Formula; Method; Remark; Atomic adsorption energy with respect to the isolated atom (negative means binding) [eV]
a single Cu adatom on Cu(100) with Mn in a quarter of its top layer; r2SCAN+rVV10; "this method missed its lab check on metal adatoms; the added element's arrangement is assumed"; -3.400
single adatom of Ru on W(110) with one quarter of its top-layer sites taken by Co; r2SCAN+rVV10; "this method missed its lab check on metal adatoms; the program warned about an electronic state; the added element's arrangement is assumed"; -6.668
a single Cu adatom on two layers of pseudomorphic Re on Ru(0001); DFT (PBEsol); "the same calculation in r2SCAN+rVV10 missed its lab check on metal adatoms; the added element's arrangement is assumed"; -3.699
single adatom of Cu on Mo(110) with one quarter of its top-layer sites taken by Cr; RPBE; "the same calculation in r2SCAN+rVV10 missed its lab check on metal adatoms; the added element's arrangement is assumed"; -3.014